When Bi diffusion along the Σ11 (113)[1-10] symmetric tilt grain boundary in fcc Cu is calculated with RPBE (remark: the same calculation in r2SCAN missed its lab check), the energy of the substitutional Bi above the most stable state of Bi there is 0.02 eV and the energy of the pair of substitutional Bi and a vacancy on Cu sites above the most stable state of Bi there is 0.00 eV.
We ran DFT-PBEsol on bismuth diffusion in bulk face-centered cubic iridium (remark: the same calculation in r2SCAN missed its lab check) and found that its energy of the substitutional Bi above the most stable state of Bi there is 0.00 eV and its energy of the pair of substitutional Bi and a vacancy on Ir sites above the most stable state of Bi there is 0.99 eV.